Formula, Symmetry, Case, Functional, Remark, Result
α-arsenic(III) telluride, -, "iodine-on-tellurium substitution (I_Te), 4i site, CN = 3 (As), mean d = 2.82 Å", hybrid DFT (HSE06), "a lower state may be missing; spin-orbit coupling matters here, and is left out; this method missed its lab check", (+1/-1) level relative to the valence band maximum 0.43 eV; (+1/-1) level's depth below the conduction band minimum 0.33 eV
alpha-Al2O3, R-3c, interstitial Mo, r2SCAN with HSE06 band edges, a lower state may be missing; less sure for a partly filled d or f shell; the host's gap may be too narrow, (+1/0) level relative to the valence band maximum 6.07 eV; (+1/0) level's depth below the conduction band minimum 2.04 eV
aluminium nitride, -, "interstitial hydrogen adjacent to a lithium-on-aluminum substitution (H_i–Li_Al), most stable configuration of each charge state", hybrid DFT (HSE06), not checked against measurements, "(0/-1) level relative to the valence band maximum 1.07 eV; linear pressure coefficient of ε(0/-1) − E_VBM -4 meV/GPa; pressure dependence of the (0/-1) level depth below EC, d(EC − ET)/dP 47 meV/GPa"
monoclinic HfO2, P21/c, "Fe on Hf's site, net spin 5 μB at charge +1 and 4 μB at charge 0", DFT (r2SCAN), the spin is unsure; one charge would lose its carrier to a band; this method missed its lab check, (+1/0) level relative to the valence band maximum -0.03 eV; (+1/0) level's depth below the conduction band minimum 4.61 eV
germanium, -, "tantalum at a substitutional site (Ta_Ge), total spin moment of 1 μB in the 0 charge state and 2 μB in the -1 charge state", DD-r2SCAN, -, (0/-1) level relative to the valence band maximum 0.24 eV; (0/-1) level's depth below the conduction band minimum 0.46 eV
W-site Zr in free-standing 2H-WTe2 single layer, -, -, dielectric-dependent range-separated hybrid r2SCAN, such values missed their lab check, (-1/-2) level relative to the valence band maximum 1.45 eV; (-1/-2) level's depth below the conduction band minimum 0.45 eV; (-1/-2) charge transition level relative to the vacuum level -3.75 eV
aluminium arsenide, -, palladium-on-aluminum substitution (Pd_Al), DD-RSH-CAM, less sure for a partly filled d or f shell, (+1/0) level relative to the valence band maximum 0.57 eV; (+1/0) level's depth below the conduction band minimum 1.67 eV; (0/-1) level relative to the valence band maximum 0.83 eV; (0/-1) level's depth below the conduction band minimum 1.40 eV; (-1/-2) level relative to the valence band maximum 1.79 eV; (-1/-2) level's depth below the conduction band minimum 0.44 eV
2H-molybdenum(IV) telluride, -, ruthenium-on-molybdenum substitution (Ru_Mo), G₀W₀@r2SCAN + r2SCAN+rVV10 relaxation energies, less sure for a partly filled d or f shell; not converged with the cell's size; not checked against measurements, (+1/0) level relative to the valence band maximum 0.48 eV
rhombohedral ordered PbZr0.5Ti0.5O3, "R3m, #160", interstitial nitrogen (N_i), DD-RSH-CAM, a lower state may be missing; this method missed its lab check, (+3/0) level relative to the valence band maximum 1.88 eV; (+3/0) level's depth below the conduction band minimum 2.51 eV; (0/-1) level relative to the valence band maximum 2.13 eV; (0/-1) level's depth below the conduction band minimum 2.26 eV
Si on Sn's site in free-standing monolayer 1T-SnS2, -, -, r2SCAN+rVV10, such values missed their lab check, (+2/0) level relative to the valence band maximum -0.05 eV; (+2/0) level's depth below the conduction band minimum 2.00 eV; (+2/0) charge transition level relative to the vacuum level -7.16 eV
alpha-quartz SiO2, P3221, "B on Si's site next to a vacancy of O, net spin 0 μB at charge +1 and 1 μB at charge 0, in a metastable form at charge 0", DFT (r2SCAN), this method missed its lab check, (+1/0) level relative to the valence band maximum 4.27 eV; (+1/0) level's depth below the conduction band minimum 2.34 eV
single Zr-for-N substitution in a free-standing monolayer of beta-ZrNCl, -, -, hybrid DFT (HSE06), "a shallow level, mostly set by the cell's size; depends on the cell's size; the same atoms are lower as another defect; such values missed their lab check", (+1/0) level relative to the valence band maximum 2.50 eV; (+1/0) level's depth below the conduction band minimum 0.39 eV; (+1/0) charge transition level relative to the vacuum level -4.93 eV